Calculated properties

Q: What does r2SCAN meta-GGA give for tetragonal In1 Nb1 Pd14 in #123?
A: The absorption cross section per unit volume of a small sphere in water from 400 to 700 nm is 13 μm²/μm³ and the absorption cross section per unit volume of a small sphere in water from 700 to 1350 nm is 3.2 μm²/μm³.

Task: estimate the HSE06 hybrid DFT result for orthorhombic KAsO3 (potassium metaarsenate) in #60.
Answer: calculated Eg^dir 5.32 eV and calculated Eg (with SOC) 5.32 eV

Task: estimate the r2SCAN meta-GGA result for orthorhombic Ag7 Mg1 Sb2 Zn2 in #65.
Answer: R(450 nm) 64 %, R(550 nm) 65 %, R(633 nm) 66 % and R(650 nm) 66 %

Q: What does r2SCAN meta-GGA give for NiPd2Te4 in C2/m?
A: The nearest-neighbour bond length d(Ni–Te) is 2.64 angstrom and the nearest-neighbour bond length d(Pd–Te) is 2.71 angstrom.

Task: estimate the r²SCAN+rVV10 result for LaAlSe3 in C2/m.
Answer: me*[010] 0.52 m₀, effective electron mass at 11° to the [10−1] direction 0.65 m₀ and electron mass 30° off the ab-plane normal 0.83 m₀

Task: estimate the r²SCAN+U+rVV10 result for Tl3VBr6 in P21/c.
Answer: nearest-neighbour bond length d(V–Br) 2.55 angstrom and nearest-neighbour bond length d(Tl–Br) 3.19 angstrom

Q: What does r2SCAN meta-GGA give for tetragonal Ag3 Al1 Sc4 in #123?
A: The elastic tensor component C11 is 114 GPa, the elastic tensor component C12 is 73.6 GPa, the elastic tensor component C13 is 75.5 GPa, the elastic tensor component C33 is 108 GPa, the elastic tensor component C44 is 57.2 GPa and the elastic tensor component C66 is 57.7 GPa.

Q: What does r²SCAN with spin–orbit coupling give for C12H9CoO4 in C2/c?
A: The spin-orbit-induced spin splitting in the valence band is 0.00 meV, the spin-splitting parameter α of the valence band is 0.00 eV Å, the conduction-band spin splitting is 0.00 meV and the SOC-induced spin-splitting parameter α (conduction band) is 0.00 eV Å.